DFT results

Q: What does PET-OMAD-S (machine-learned potential) give for ZnSiN2 (P-6m2)?
A: The E_f is -0.16 eV per atom.